monoclinic hafnia (P2<sub>1</sub>/c), calcium–vacancy defect pair (CaHf–VO), charge -1, spin 1/2, on the O site with 3 Hf at a mean 2.08 Å, about C1 symmetry, nucleus: Hf with 7 O at 2.04 to 2.25 Å, 3.38 Å from the atom with the most spin by DD-PBE0 on HSE06 geometries (remark: hardly checked against measurements for such a metal; the orbital term is left out, and may be large; the isotropic part lacks core polarization) → ¹⁷⁷Hf isotropic hyperfine parameter a<sub>iso</sub> 18.1 MHz, dipolar ¹⁷⁷Hf hyperfine coupling constant T (A∥ = a<sub>iso</sub> + 2T) 0.47 MHz